Calculated properties

Crystal; Case; Theory; Remark; log10 of the equilibrium fractional coverage by the intact molecule at 250 °C, ignoring reactions
Ru(0001) (clean surface); "tricarbonyl(trimethylenemethane)ruthenium adsorbed on a full inhibitor layer of CF3C2H4SH (bound by CF3C2H4SH → C3H4SF3* + ½ H2; 5.7 per nm²), less one molecule per cell,, 1.57 nm² periodic slab, gas held at 10 Pa"; transition-state theory on optB88-vdW//r²SCAN+rVV10; "not checked against measurements; the reference layer relaxed to a lower form; with estimated vibrations"; -6.4
amorphous HfO2 with 6.7 OH per nm²; "HfCl4 adsorbed on a full inhibitor layer of 1,2-ethanedithiol (bound by ethanedithiol + OH* → C2H5S2* + H2O; 3.3 per nm²), 1.19 nm² cell, gas at 10 Pa"; transition-state theory on rev-vdW-DF2//r²SCAN+rVV10; "not checked against measurements; one patch of a glass that a learned potential made; with estimated vibrations"; -4.6